Simulation summary

With r2SCAN with HSE06's shift, we obtain for melt-quenched amorphous Ge<sub>17</sub>Se<sub>83</sub> (remark: a learned potential made the glass; this method failed a lab check: Tauc gap, between like materials) a calculated band gap energy by the Tauc method of 1.74 eV.